Simulation summary

formula & space group & system & functional & cell volume per atom [Å^3/atom] \\
\hline
Ba₂Ag₂PBi & P6̄m2 & - & PBE+D3 & 30.3 \\
Bi₅Sb₃ & R3m & uniaxially strained by +1.6% along [112̄0] & PET-OMAD-S (machine-learned potential) & 32.9 \\
LiNb₂O₅ & Cmmm & uniaxially strained by +2.25% along [010] & DFT (r2SCAN) & 12.3 \\
La-123 (Ba₂LaCu₃O₇) & - & - & PET-OMAD-S (machine-learned potential) & 13.6 \\